With HSE06, we obtain for the (11-20) surface of Ir2CoAl (P3m1) (8.1 Å film) (remark: doubtful) a work function of 4.46 eV.

Calculations on CaNi4Sn6(001) (I-42m) (9.4 Å film) with PBEsol yield a work function of 4.50 eV.

With HSE06, we obtain for ScZrS(100) (P4/nmm) (5.4 Å film) a work function of 3.27 eV.

With r2SCAN, we obtain for the (101) surface of Ti4IrRh (P4/mmm) (8.7 Å film) a work function of 3.27 eV.

Calculations on the (010) surface of Sc5S6 (C2/m) (10.9 Å film) with vdW-DF3-opt2 yield a work function of 3.69 eV.

Calculations on a nanosheet of Hf3V2S10 (C2/m) (1 layer) with r²SCAN+D3(BJ) yield a work function of 6.31 eV.

Calculations on MgY2Ga2(100) (P4/mbm) (11.0 Å film) with PBEsol yield a work function of 3.26 eV.

With v2-sregTM, we obtain for InBiO4(100) (Cmmm) (10.2 Å film) a work function of 7.26 eV.